DFT results

Compound & Symmetry & System & Theory & Result \\
\hline
fluorite-type PtGa2 & Fm-3m & (331) surface & r2SCAN & work function Φ 4.58 eV \\
Mg4TeSe3 & P3m1 & - & r2SCAN+rVV10 & magnetization M 0.00 μ_B/atom \\
Si5O4N4 & Pmn21 & - & HSE06 & calculated E_gap 6.31 eV \\
ScNiBN & P4/nmm, No. 129 & - & r2SCAN & magnetization M 0.00 μ_B/atom \\
Hg6Cd11SnSe6S12 & P1, No. 1 & no spin & r2SCAN+rVV10 & ΔHf -0.54 eV atom⁻¹ \\
CuZnBeAlTe4 & I-4, No. 82 & - & r2SCAN & magnetization M 0.00 μ_B/atom \\
TiRe2O6 & Pbcn & - & r2SCAN+U & ΔHf -2.18 eV atom⁻¹ \\
Ti3GeN & Cmcm & (130) surface & r2SCAN & work function Φ 4.03 eV \\
Ca5In2O6 & R-3m & - & r2SCAN & ΔHf -2.65 eV atom⁻¹ \\
Ca2Ir2O7 & Fd-3m & - & r2SCAN & maximum magnetic moment on an individual atom 0.19 μB; saturation magnetic polarisation Js 0.08 T; magnitude of the spin polarisation P at the Fermi energy 51 %; E(lowest non-FM order) − E(FM) 4 meV per magnetic atom \\
hexagonal strontium nickelate & P63/mmc, No. 194 & - & HSE06 & calculated minimum direct energy gap 3.20 eV \\
Sc3Ti4WN8 & I4/mmm, No. 139 & - & r2SCAN & modulus of elasticity in shear 185 GPa; modulus of elasticity in tension 454 GPa \\